With PBE, we obtain for Mg2LiIr3In2 (P-4m2) (fixed Mg2LiNi3In2 cell) a mean distance to the nearest neighbour of 2.695 Å and a mean distance from the Ir site to its 8 nearest neighbours of 2.709 Å.

Calculations on Hf3Sn3N8 (R-3m) (on the lattice of Ge3Sn3N8) with PBEsol yield a mean distance to the nearest neighbour of 2.010 Å and a mean distance from the Hf site to its first shell of neighbours of 2.034 Å.